First-principles data

At the DFT-r2SCAN level, CrNiRh₂ (P4/mmm, no. 123) (remark: doubtful) shows a net magnetic moment of 0.21 μB per atom.